According to RPBE, ordered Ta0.5Nb0.5P (Pmm2) (Pmm2 configuration, 38% heteroatomic pairs) (remark: doubtful: it includes the strain energy of another functional's geometry) has a configurational energy relative to the ordered Pmm2 structure containing 25% unlike pairs of -0.599 meV atom⁻¹.